First-principles data

K5AuCl4 (C2/m)
functional: PET-OMAD-S (machine-learned potential)
remark: without LO-TO splitting
highest-frequency Γ mode without LO–TO splitting: 153 1/cm

La2NiCu3 (Pmm2)
functional: r2SCAN+rVV10
average volume per atom: 19.9 Å3/atom

YIn3 (P63/mmc)
functional: MS0
remark: doubtful
electronic DOS in a window of about ±0.2 eV centered on the Fermi energy: 0.383 states/eV per atom

AlSBr (C2/m)
functional: r2SCAN+D3(BJ)
average volume per atom: 26.1 Å3/atom

LiNbFeSn (F-43m)
functional: N12-SX
theoretical band gap: 1.21 eV

beta-TiBr3
functional: r2SCAN+D3(BJ)
remark: doubtful: the k-mesh, or the interpolation on it, may be too coarse
electronic DOS in a window of about ±0.2 eV centered on the Fermi energy: 0.830 states/eV per atom
spin polarisation in the vicinity of the Fermi level: 60.38 %
highest spin moment of any atom: 0.146 μ_B

GaAlB2As2P2 (Pm)
functional: PET-OMat-S (machine-learned potential)
Voigt–Reuss–Hill shear modulus: 61.12 GPa
polycrystalline Young's modulus (Hill): 150.6 GPa
max. Γ phonon freq. (computed cell): 670.5 1/cm
enthalpy of mixing ΔH_mix from the Pm end members GaAlB2P4 and GaAlB2As4: 11.93 meV atom⁻¹
Poisson's ratio νH in the Hill approximation: 0.232
empirically estimated Vickers hardness: 9.230 GPa

Nb6VZn (I4/mmm)
functional: DFT (PBEsol)
remark: doubtful
room-temperature resistivity: 63.3 μΩ-cm